DFT results

Formula	Symmetry	Functional	Density of states within about 0.2 eV of the Fermi level [states/eV per atom]	Shear modulus (Hill average) [GPa]	Young's modulus (Hill average) [GPa]	Elastic constant C11 [GPa]	Elastic constant C12 [GPa]	Elastic constant C13 [GPa]
trigonal C2 Ga2 Ti3 V1	P3m1	GGA-PBEsol	0.435	114.8	277.3	304.7	71.67	95.16